formula  space group  system  theory  longest Si–X distance (X = first-shell neighbor) [angstrom]  average transverse strain [%]
Mg3ZnSi2O8  Cm  +3% uniaxial deformation along [001]  HSE06  1.865  -0.715